DFT results

[ωB97M-V//ωB97X-D3(BJ)] gas-phase DEA pathway from Si2H5 to the fragment anion SiH3⁻ and its neutral counterpart SiH2 (remark: not checked against measurements): thermochemical threshold at 0 K = 0.86 eV
[LAK] In4PdSr in Cmcm, crystal structure from r2SCAN, cell edges a, c, b in order of increasing length: Sharvin conductance per unit area through the (001) plane = 0.416 ×10¹⁵ S/m², Sharvin conductance per unit area through the (100) plane = 0.527 ×10¹⁵ S/m², Sharvin conductance per unit area through the (010) plane = 0.355 ×10¹⁵ S/m², Sharvin conductance per unit area through the (110) plane = 0.520 ×10¹⁵ S/m², Sharvin conductance per unit area through the (101) plane = 0.500 ×10¹⁵ S/m², Sharvin conductance per unit area through the (011) plane = 0.418 ×10¹⁵ S/m²
[ωB97M-V/SMD//B3LYP-D4] intermediate in the aqueous oxidation of the Si-Ge bond of SiF3-GeH3 (a cluster model of SiGe) by HO2⁻, 3 further explicit waters, etchant at 1 mol/L, multistep oxidation; at this point: adduct: Si–Ge(leaving group) Wiberg bond index = 0.84, central Si atomic charge (IAO) = 1.68 e, IAO-derived partial atomic charge on the Ge being displaced = 0.11 e, Si-O Wiberg bond order (new bond) = 0.56
[r²SCAN with HSE06 band edges] HfZrO4 (hafnium zirconate) in P21, Si atom occupying an O lattice site (SiO), chemically ordered alloy, host site 2a with 2 Zr/1 Hf/1 O coordination, d_avg = 2.21 Å (remark: the host's gap may be too narrow): (2-/0) defect level above the top of the valence band = 4.52 eV, (2-/0) defect level below the bottom of the conduction band = 1.19 eV
[r²SCAN+rVV10//rev-vdW-DF2] the reaction SiN(CH3)2* + H* → HN(CH3)2* + Si* on Co/Si-terminated CoSi(100) (remark: the same calculation in rev-vdW-DF2 missed its lab check; the saddle is only one stage's, and another may be higher; DFT didn't follow the whole path; the slab's lower magnetic state isn't used): activation energy relative to the separately adsorbed reactants = 0.84 eV
[harmonic transition-state theory on RPBE//rev-vdW-DF2] C2H6(a) → 2 CH3(a) over Ru(10-11) (remark: only an estimate, as no saddle converged): lg(k_rev/s⁻¹) at 300 °C, site-normalised, unit coverages = -5.7, log10 of the reaction probability per gas-surface collision at 300 °C = -20.2
[harmonic transition-state theory on r²SCAN+rVV10//rev-vdW-DF2] CHC* → C2* + H* on Rh(111) (remark: the same calculation in rev-vdW-DF2 missed its lab check on barriers; the slab's lower magnetic state isn't used): log10 k_fwd (s⁻¹) at 200 °C = 0.7, log10 k_fwd (s⁻¹) at 300 °C = 2.9, log10 k_fwd (s⁻¹) at 400 °C = 4.5, lg(k_rev/s⁻¹) at 300 °C, site-normalised, unit coverages = 6.4
[r²SCAN-D4//ωB97X-D3(BJ)] the gas-phase dissociative ionization e⁻ + GeCl2(OH2) → GeCl(OH2)⁺ + Cl + 2 e⁻ (remark: not checked against measurements): thermochemical threshold at 0 K = 10.72 eV
[PBE0-D3(BJ)//ωB97X-D3(BJ)] gaseous CF3COF, name: trifluoroacetyl fluoride: IE_v = 12.72 eV, AIE = 12.03 eV
[ωB97M-V//r²SCAN+rVV10] alpha-cristobalite SiO2 (101) surface, single silanol coverage 4.9 /nm², reaction O-Sn(NMe2)3* → O-Sn(NMe2)(NMeCH2)* + HNMe2 (hydrogen transfer between ligands; following O-H* + Sn(NMe2)4 → O-Sn(NMe2)3* + HNMe2; the grafted Sn is bonded to one O of the surface), lateral cell area of 1.63 nm² (remark: not checked against measurements; other bonds change too): net reaction energy to the desorbed, separated products = -0.04 eV, reaction energy, final state = products on the surface before desorption = -0.30 eV, ΔE_des of the gaseous product = 0.26 eV
[r²SCAN molecular dynamics] SiC in F-43m, recoiling C atom, bonded to 4 Si, 184-atom cell at 0 K, kicked along [0.17 -1 0.01], 48° from pointing at a bonded neighbour, on a line that passes 0.7 Å from the C atom 4.3 Å ahead, one trajectory after a recoil of 20.6 eV: distance of the primary knock-on atom (PKA) from its initial position at 25.39 fs = 2.61 angstrom, distance of the primary knock-on atom (PKA) from its initial position at 35.58 fs = 2.77 angstrom, distance of the primary knock-on atom (PKA) from its initial position at 54.04 fs = 3.01 angstrom, distance of the primary knock-on atom (PKA) from its initial position at 81.94 fs = 3.14 angstrom, distance of the primary knock-on atom (PKA) from its initial position at 120.74 fs = 3.49 angstrom, distance of the primary knock-on atom (PKA) from its initial position at 180.21 fs = 3.80 angstrom
[optB88-vdW//rev-vdW-DF2] the reaction HI* + F* → HF* + I* on Mo(110) (remark: the same calculation in rev-vdW-DF2 missed its lab check): activation energy relative to the separately adsorbed reactants = 0.05 eV
[one-shot HSE06 on r²SCAN+rVV10 orbitals and geometries] freestanding (210)-oriented film of rocksalt MgO (Fm-3m, 16 cation layers thick), bare surfaces (remark: not checked against measurements; the k-mesh can miss a band edge): EA (bulk band edge, mean of both faces) = -0.21 eV
[DFT (LDA)] perovskite SrTiO3 with 2 substitutional Ta_Ti and 1 V_Sr in 4 formula units, lowest-energy config. found, stress = 0, SG C2, pseudocubic a ≤ b ≤ c (remark: the same calculation in r2SCAN+rVV10 missed its lab check; the cell is polar, so this may be a frozen ferroelectric's response; omits the quantum motion that keeps real SrTiO3 non-polar): soft-mode frequency (E ∥ a) = 40 1/cm, soft-mode frequency ωs in the b direction = 45 1/cm, c-axis soft-mode frequency = 117 1/cm, fraction of the a-axis ionic permittivity due to the soft mode = 0.42, fraction of the b-axis ionic permittivity due to the soft mode = 0.37, relative contribution of the soft mode to the lattice dielectric constant along c = 0.43
[RPBE + dilute-defect thermodynamics] AlCu in C2/m, Al-rich by 0.2 at.%, β = 125° (remark: the same calculation in r2SCAN missed its lab check on diffusion in compounds): effective activation energy of Al vacancy diffusion along the c axis at 300 °C (formation + migration) = 1.88 eV, effective activation energy of Cu vacancy diffusion along the c axis at 300 °C (formation + migration) = 1.23 eV, c-axis effective activation energy for diffusion mediated by Al interstitials at 300 °C, E_f + Em = 1.58 eV, c-axis effective activation energy for diffusion mediated by Cu interstitials at 300 °C, E_f + Em = 2.04 eV
[r²SCAN with HSE06 band edges] B-ditantalum pentoxide, Ti at an interstitial site (Ti_i) (remark: a lower state may be missing): no-phonon line energy for hole trapping by the defect in charge state +3 = 3.43 eV, dFC (hole capture, initial charge state +3) = 0.95 eV, average phonon energy for hole capture in charge state +3 = 71 meV, S (Huang–Rhys, lower bound) for h⁺ capture at q = +3 = 13.3, classical hole capture barrier (q = +3) = 1.63 eV, spectral width of the emission at room temperature (h⁺ capture, initial q = +3) = 0.65 eV
[DFT-r2SCAN] TiN (titanium(III) nitride) in Fm-3m, helium trapped by the nitrogen vacancy, He adjacent to 3 Ti and 3 N (remark: not checked against measurements): vacancy trapping energy of interstitial helium neglecting zero-point energy (positive when trapping is favorable) = 1.56 eV, E_bind(He_i–vacancy) incl. ZPE (attraction positive) = 1.61 eV
[r²SCAN on r²SCAN+rVV10 geometries] hydrogenated amorphous carbon (a-C:H, 36 at.% H, C96H54 cell), one Cl2 molecule, guest in the most stable position of one cell, its centre 1.14 Å from the nearest atom of the empty glass, nearest guest–host pair Cl–H at 2.44 Å (remark: not checked against measurements; the glass is a bond-switching model; for the intact gas, which may also react with the glass): solution energy (relative to the free gas, negative if bound) = 2.14 eV
[scalar-relativistic r²SCAN] isolated neutral Co–Bi diatomic system, Co → Bi (at rest), vs. E_lab, classical scattering on the repulsive part of V(r), lowest state found (remark: not checked against measurements): nuclear stopping power per unit atomic number density at 128 eV = 209 eV Å², nuclear stopping power per unit atomic number density at 385 eV = 403 eV Å², nuclear stopping power per unit atomic number density at 1282 eV = 748 eV Å², nuclear stopping power per unit atomic number density at 3846 eV = 1240 eV Å²
[ωB97M-V/SMD//B3LYP-D4] Si(OSiH3)F2-OSiH3 cluster model of SiO2 in the second intermediate state of silicon–oxygen bond scission by NH2O⁻ in water, 3 further explicit waters, etchant at 1 mol/L, associative path; at this point: adduct: Si–O(leaving group) Wiberg bond index = 0.53, central Si atomic charge (IAO) = 1.87 e, IAO-derived partial atomic charge on the O being displaced = -1.03 e
[r²SCAN+rVV10//rev-vdW-DF2] the reaction Ta(NH)Cl2* → TaNCl2* + H* on N-terminated ε-TaN(10-11) (remark: this method puts whole depositions too far uphill): ΔEr (each adsorbed species calculated separately) = -0.76 eV
[LAK on r²SCAN geometries] InGaZnO4 with an amorphous structure, O atom (bonded to 3 In and 1 Zn; 3.64 Å from the defect) at interstitial H (charge -1; as a hydroxyl; nearest metals Ga at 2.7 Å, In at 2.8 Å, In at 2.8 Å, Zn at 2.9 Å and In at 2.9 Å) (remark: such values missed their lab check; a learned potential made the glass; it may ionize in a larger cell; metals trap two of the electrons, and in HSE06 such forms are almost never as stable as charge +1): oxygen-17 quadrupolar coupling C_Q = 2.03 MHz
[ωB97M-V/SMD//B3LYP-D4] Ge–Si bond cleavage in GeH(GeH3)2-SiH3 (a cluster model of SiGe) by F⁻ in aqueous solution, microsolvated by 3 additional H2O, c(etchant) = 1 mol/L, direct path without an adduct (remark: this method missed its lab check; the change with temperature is unreliable; ωB97M-V's barriers for Ge and SiGe are far above those from measured etch rates): Gibbs free energy barrier at 80 °C (largest rise from the reactants or any preceding minimum) = 184.3 kJ mol⁻¹, log10 k (Eyring, per bond, k in s⁻¹, 80 °C, 1 M etchant) = -14.4
[scalar-relativistic r²SCAN] isolated neutral Ar–Kr diatomic system, zero of energy at infinitely separated atoms, lowest electronic state obtained (remark: this method missed its lab check on noble gases' repulsion below 80 eV): V(r = 3 Å) = 0.184 eV, V(r = 3.25 Å) = 0.059 eV, V(r = 3.5 Å) = 0.012 eV
[scalar-relativistic PBE0] isolated neutral Mn–Ge diatomic system, zero of energy at infinitely separated atoms, lowest electronic state obtained (remark: not checked against measurements): V(r = 1.2 Å) = 39.95 eV, V(r = 1.3 Å) = 25.50 eV, V(r = 1.4 Å) = 15.98 eV, V(r = 1.5 Å) = 9.827 eV, V(r = 1.6 Å) = 5.818 eV, V(r = 1.8 Å) = 1.149 eV
[HSE06 on r²SCAN+rVV10 geometries] freestanding HfO2 membrane with (010) faces and 6 cation layers, derived from the polar oIII polymorph (Pca2_1), P ∥ c, 1 HCl(ads) per face, 26 Å² cell (remark: not checked against measurements): specific surface energy (mean of both faces, relative to the crystal and free HCl at 0 K) = 0.76 J m⁻², ΔE vs. bulk m-phase (P21/c) and free HCl at 0 K = 279.3 meV per cation, E_rel of the parent crystal (reference: bulk monoclinic P21/c) = 72.4 meV per cation, integral adsorption energy per HCl, starting from the uncovered film (negative for exothermic uptake) = -1.926 eV
[transition-state theory with Eckart tunneling on ωB97M-V//ωB97X-D3(BJ)] the gas-phase ligand exchange MoO2F2 + Si2H6 → MoH(O)2F + SiH3SiH2F (remark: not checked against measurements): log₁₀ of the second-order rate constant (cm³ molecule⁻¹ s⁻¹) in the infinite-pressure limit at 100 °C = -24.0, log₁₀ of the second-order rate constant (cm³ molecule⁻¹ s⁻¹) in the infinite-pressure limit at 200 °C = -21.9, log₁₀ of the second-order rate constant (cm³ molecule⁻¹ s⁻¹) in the infinite-pressure limit at 300 °C = -20.6, log₁₀ of the second-order rate constant (cm³ molecule⁻¹ s⁻¹) in the infinite-pressure limit at 400 °C = -19.6
[r²SCAN+rVV10] P42/nmc ZrO2 containing 3.12 cation% Ga, 3.12 cation% Sc and compensating vacancies on 1.56% of O sites, unstressed, disorder represented by a single Zr30GaScO63 quasirandom cell: average Born effective charge of Ga = 3.29 e, average Born effective charge of Zr = 5.41 e, average Born effective charge of Sc = 3.93 e, average Born effective charge of O = -2.69 e
[DFT-r2SCAN] zinc-blende GaAs in F-43m, Ge on As's site, charge -1: Ge off-site displacement Δr = 0.00 angstrom
[DFT-HSE06] oxygen vacancy (V_O) close to the interface between amorphous Al2O3 and amorphous InGaZn4O7, 6.4 Å deep in the a-InGaZn4O7 layer measured from interface 1, bonded to 1 Ga, 1 In and 2 Zn (remark: one site in one model): net spin magnetic moment in charge state +1 = 1 μB, closest Zn–Zn distance across the vacancy at charge +1 = 3.10 angstrom, largest atomic Hirshfeld spin population, on In, charge state +1 = 0.35 μB
[r²SCAN + spin-orbit coupling + Boltzmann transport with a constant mean free path] La6Ge3I5 in C2/m, crystal structure from r²SCAN, cell edges b, c, a in order of increasing length (remark: the same calculation in r2SCAN missed its lab check; without dispersion, so weakly bound layers or chains may lie too far apart; so anisotropic that a polycrystal's value can lie far from the mean): directional mean of the ordinary Hall coefficient for ωcτ ≪ 1 at 295 K (RH < 0 for electrons) = -23.6 ×10⁻¹⁰ m³/C
[PBE0-D3(BJ)//ωB97X-D3(BJ)] I-atom loss on electron ionization of gaseous CoOI (products: CoO⁺ + I + 2 e⁻) (remark: not checked against measurements): thermochemical threshold at 0 K = 11.52 eV